compound & system & method & remark & result \\
\hline
C2H6 adsorbed on bare TiN(111), ending in Ti & coverage 1.08 per nm², intact & rev-vdW-DF2 & the same calculation in r2SCAN+rVV10 missed its lab check; at best metastable, as a reacted form is lower in r2SCAN+rVV10 & adsorption energy E$_{ads}$ (negative = exothermic) -0.23 eV \\
C$_2$H$_6$ on aminated m-HfO$_2$(001) (3.8 bridging NH$_2$ and 3.8 bridging OH per nm²) & coverage 0.95 per nm², intact & r²SCAN+rVV10 & not checked against measurements; the surface is metastable, as it has a lower form & adsorption energy E$_{ads}$ (negative = exothermic) -0.33 eV \\
MoO2(acac)2 adsorbed on Mo(321) precovered with 5.4 CO per nm² & 1.67 nm² cell, acac: acetylacetonate & r²SCAN+rVV10//rev-vdW-DF2 & the same calculation in rev-vdW-DF2 missed its lab check on clean surfaces & E$_{ads}$ (negative if bound) -5.46 eV \\
SiH$_3$CH$_3$ on the Si-terminated TiSi$_2$(111) slab (Strukturbericht C54, initial Cl adatom density 10.3 per nm²) & 1.36 nm² cell & RPBE//rev-vdW-DF2 & the same calculation in rev-vdW-DF2 missed its lab check on clean surfaces; the surface itself rearranges; the layer rearranges into a lower form than its reference; may include a further rebuilding of the surface & E$_{ads}$ (negative if bound) 0.16 eV \\
Si(OEt)4 adsorbed on fluorinated bixbyite Y2O3(111), with 3.1 bridging F per nm² & coverage 0.52 per nm², intact & RPBE-D3//r²SCAN+rVV10 & not checked against measurements & adsorption energy E$_{ads}$ (negative = exothermic) -1.79 eV \\
CH3CH2I adsorbed on Ru(0001) precovered with 2.9 CH2CHCH2 per nm² & 1.02 nm² cell & optB88-vdW//rev-vdW-DF2 & the same calculation in rev-vdW-DF2 missed its lab check on clean surfaces & E$_{ads}$ (negative if bound) -1.19 eV; change in adsorbate binding energy from the clean surface (positive = weakened, negative = strengthened) 0.21 eV \\
TiBr4 adsorbed on Al-terminated Al3Ti(110) precovered with 17.1 H per nm² & 1.4 nm² cell & rev-vdW-DF2 & this method missed its lab check on clean surfaces; the search may have missed a lower arrangement of the layer & E$_{ads}$ (negative if bound) -1.32 eV \\
SiH$_2$Cl$_2$ on Co/Si-terminated CoSi(100) at an EtCp precoverage of 1.9 per nm² & 1.56 nm² cell & RPBE//rev-vdW-DF2 & the same calculation in rev-vdW-DF2 missed its lab check on clean surfaces; it may split as it lands & E$_{ads}$ (negative if bound) -0.48 eV \\
Al(CH$_3$)$_3$/θ-CuAl$_2$(001) (Al termination, I precoverage 6.8 nm⁻²) & 1.46 nm² cell & optB88-vdW//rev-vdW-DF2 & the same calculation in rev-vdW-DF2 missed its lab check on clean surfaces; the surface itself rearranges & E$_{ads}$ (negative if bound) -0.62 eV \\
BH2F adsorbed on Rh(100) & - & RPBE//rev-vdW-DF2 & the same calculation in rev-vdW-DF2 missed its lab check; some starts fell apart, so it may be short-lived & E$_{ads}$ (negative if bound) 0.04 eV; formation energy w.r.t. BH$_3$(g) + HF(g) + H$_2$(g) -1.27 eV \\
RhF6 adsorbed on Si-terminated MnP-type RhSi(011) (axes b < a < c) precovered with 3.8 N(CH3)2 per nm² & 1.58 nm² cell & RPBE//rev-vdW-DF2 & the same calculation in rev-vdW-DF2 missed its lab check on clean surfaces; the layer rearranges into a higher form than its reference, and a lower one may exist & E$_{ads}$ (negative if bound) -5.28 eV \\
SiH$_2$Cl$_2$ adsorbate on Ni/Si-terminated NiSi(111) with a preadsorbed iPr-amd density of 1.3 nm⁻² & 1.54 nm² cell, iPr-amd: N,N'-diisopropylacetamidinate & rev-vdW-DF2 & this method missed its lab check on clean surfaces & E$_{ads}$ (negative if bound) -0.53 eV \\